Computed values

compound, system, theory, remark, result
bare Ru(0001), "tricarbonyl(trimethylenemethane)ruthenium adsorbed on a full inhibitor layer of acetic acid (bound by AcOH → C2H3O2* + ½ H2; 7.6 per nm²), less one molecule per cell,, 1.57 nm² cell", r2SCAN+rVV10, "the inhibitors move aside, over an unknown barrier", minimum interatomic distance between C of the adsorbed molecule and H of the inhibitor layer 2.66 Å; z-position of the precursor Ru relative to the top heavy atom of the undisturbed layer 2.7 Å; net QTAIM (Bader) charge of the adsorbed species -0.02 e
bare Cu(111), "reaction [C2H4S]H* + RuO4 → [C2H4S]ORuO2(OH)* at a full inhibitor layer of ethanethiol (bound by EtSH → C2H5S* + ½ H2; 6.1 per nm²), 1.48 nm² cell, gas at 10 Pa", transition-state theory on rev-vdW-DF2//r2SCAN+rVV10, not checked against measurements; each molecule is taken to wait as the bound ion; with estimated vibrations, log10 of the reaction probability per surface collision at 250 °C -7.3